{"formula": "monoclinic Sr₃Ag₂In₄", "sg": "C2/m, No. 12", "xc": "r2SCAN", "L* value": 83, "CIE 1976 a* coordinate": -3, "colour coordinate b*": 11, "chroma C*": 12}
{"formula": "rhombohedral Sc₄Ni₂IrCu", "sg": "R-3m, No. 166", "xc": "r2SCAN", "ε″ (interband, 3 eV)": 7.5, "ε″ (interband, 5 eV)": 9.5}
{"formula": "rhombohedral SrIn₂SnO₆", "sg": "R3, No. 146", "xc": "r2SCAN", "electron band mass [m_e]": 0.26}
{"formula": "tetragonal MnCoIr₆", "sg": "P4/mmm, No. 123", "xc": "r2SCAN", "shortest Ir–Ir bond length [angstrom]": 2.66, "distance between the nearest cobalt and iridium atoms [angstrom]": 2.67, "distance between the nearest manganese and iridium atoms [angstrom]": 2.69}
{"formula": "ScCoRuGe", "sg": "F-43m", "xc": "r2SCAN", "cell volume per atom [Å³/atom]": 13.7}
{"formula": "rhombohedral La₂Rh₂Ir₅", "sg": "R-3m, No. 166", "xc": "r2SCAN", "N(E_F) including spin-orbit coupling [per eV per atom]": 0.87, "E_coh (SOC) [eV/atom]": 6.12}
{"formula": "monoclinic SrAu₃Si₂", "sg": "C2/m, No. 12", "xc": "r2SCAN", "N_4d(E_F) of Sr in states/(eV·Sr atom)": 0.35, "N_5d(E_F) of Au in states/(eV·Au atom)": 0.13, "N_3p(E_F) of Si in states/(eV·Si atom)": 0.52}
{"formula": "SrSnTa2O7", "sg": "I-4m2", "xc": "r2SCAN shifted to the HSE06 gap", "n_∞": 2.17, "electronic dielectric constant": 4.73, "589 nm refractive index": 2.27, "zero-frequency electronic birefringence Δn(0)": 0.055, "birefringence Δn at 589 nm": 0.058, "direct optical absorption onset E_onset at 1 μm⁻¹ [eV]": 3.37}
{"formula": "monoclinic KNaAgF₆", "sg": "C2, No. 5", "xc": "r2SCAN", "electron band mass [m_e]": 39.00}
{"formula": "triclinic KSb₂Cl₇", "sg": "P-1, No. 2", "xc": "r2SCAN", "r2SCAN E_g w/o SOC [eV]": 3.70}
{"formula": "monoclinic ScPaTe₄", "sg": "P2/m, No. 10", "xc": "r2SCAN+rVV10", "enthalpy of formation [eV/atom]": -1.13}
{"formula": "tetragonal YRuCuGe₂", "sg": "I-4m2, No. 119", "xc": "r2SCAN", "Y 4d orbital occupancy per atom": 2.1, "band center ε_4d − E_F of occupied Y states [eV]": -2.72, "Ru 4d orbital occupancy per atom": 7.6, "band center ε_4d − E_F of occupied Ru states [eV]": -2.42, "Cu 3d orbital occupancy per atom": 9.7, "band center ε_3d − E_F of occupied Cu states [eV]": -3.71}
{"formula": "TlAgRhF6", "sg": "P312", "xc": "r2SCAN", "splitting between the top valence band and the next same-spin band [eV]": 0.05}
{"formula": "monoclinic PdAs₄", "sg": "P2₁/c, No. 14", "xc": "r2SCAN", "average Bader charge of Pd [e]": -0.08, "average Bader charge of As [e]": 0.02}
{"formula": "spinel zinc indate", "xc": "r2SCAN", "average Bader volume of Zn [Å3]": 11.8, "average Bader volume of In [Å3]": 11.3, "average Bader volume of O [Å3]": 13.6}
{"formula": "tetragonal BaSc₂Pt₂", "sg": "I4/mmm, No. 139", "xc": "r2SCAN", "unscreened plasma energy of the conduction electrons [eV]": 2.79, "smallest principal Drude plasma energy ħω_p [eV]": 2.34, "lowest volume plasmon energy E_p [eV]": 9.18, "plasmonic quality factor −ε_1/ε_2 at 633 nm": 0.43, "solar absorptance of an opaque sample [%]": 47, "T_vis of a 10 nm film [%]": 42}